Calculated properties

At the TM level, monoclinic Y2Ni6AlTl3 (space group No. 12) (remark: doubtful: it includes the strain energy of another functional's geometry) shows a mixing enthalpy with respect to Cmmm YNi3Al2 and Cmmm YNi3Tl2 of 9.055 meV atom⁻¹.